{"compound": "a-Si₃N₄ with 4.3 NH₂/nm² and 4.3 NH/nm²", "system": "SiH4 adsorbed, lateral cell area: 1.16 nm²", "method": "HSE06-D3(BJ)//r2SCAN+rVV10", "remark": "not checked against measurements; one patch of a glass that a learned potential made; the slab has a lower form", "molecular adsorption energy (negative if bound) [eV]": -0.48}
{"compound": "clean W(110)", "system": "tetrakis(dimethylamido)hafnium adsorbed on a full inhibitor layer of butylphosphonic acid (bound by BuPO3H2 → PC4H10O3* + ½ H2; 5.4 per nm²), less one molecule per cell,, lateral cell area: 1.48 nm²", "method": "optB88-vdW//r2SCAN+rVV10", "remark": "not checked against measurements; the reference layer relaxed to a lower form", "molecular adsorption energy (negative if bound) [eV]": -0.90}
{"compound": "amorphous SiO₂ surface bearing 4.1 OH groups per nm²", "system": "(diisopropylamino)silane adsorbed, lateral cell area: 1.45 nm²", "method": "optB88-vdW//r2SCAN+rVV10", "remark": "not checked against measurements; one patch of a glass that a learned potential made; the reference surface relaxed to a lower form; the slab has a lower form", "molecular adsorption energy (negative if bound) [eV]": -1.37}
{"compound": "clean Ru(0001)", "system": "(dimethylamino)dimethyl(octyl)silane adsorbed, lateral cell area: 1.57 nm²", "method": "r2SCAN+rVV10", "remark": "crowded by its periodic images", "molecular adsorption energy (negative if bound) [eV]": -2.42}
{"compound": "clean Mo(110)", "system": "HfCl4 adsorbed, lateral cell area: 1.12 nm²", "method": "RPBE//r2SCAN+rVV10", "remark": "not checked against measurements", "molecular adsorption energy (negative if bound) [eV]": -0.99}
{"compound": "amorphous Al₂O₃ surface bearing 7.2 OH groups per nm²", "system": "1,3-dimethylimidazol-2-ylidene adsorbed, lateral cell area: 1.11 nm²", "method": "ωB97M-V//r2SCAN+rVV10", "remark": "not checked against measurements; one patch of a glass that a learned potential made; the slab has a lower form", "molecular adsorption energy (negative if bound) [eV]": -1.93}
{"compound": "clean (100)-oriented TiN surface", "system": "bis(ethylcyclopentadienyl)ruthenium adsorbed on a full inhibitor layer of trichloro(propyl)silane (bound by Si(nPr)Cl3 → SiC3H7Cl2* + Cl*; 1.7 per nm²), lateral cell area: 1.78 nm²", "method": "optB88-vdW//r2SCAN+rVV10", "remark": "not checked against measurements", "molecular adsorption energy (negative if bound) [eV]": -1.11}
{"compound": "amorphous HfO₂ surface bearing 6.7 OH groups per nm²", "system": "bis(ethylcyclopentadienyl)ruthenium adsorbed on a full inhibitor layer of (dimethylamino)trimethylsilane (bound by SiMe3(NMe2) + H* → SiC3H9* + C2H7N; 2.5 per nm²), lateral cell area: 1.19 nm²", "method": "optB88-vdW//r2SCAN+rVV10", "remark": "not checked against measurements; one patch of a glass that a learned potential made", "molecular adsorption energy (negative if bound) [eV]": -1.16}